We ran PBE0 on B7N3P3As in Imm2 and found that its calculated band gap is 1.88 eV. We ran mBEEF on La3NbO7 in Pnma and found that its calculated band gap is 3.46 eV. Experiment gives La3NbO7 (phase not stated) a band gap of 3.9 eV (powder). When Zr2TiPtS8 in P2/m is calculated with r2SCANh, the calculated band gap is 1.29 eV. When C12H4F4Cl2O2 in P-1 (at p = 2 GPa) is calculated with HSE06+D3(BJ), the calculated band gap is 2.05 eV.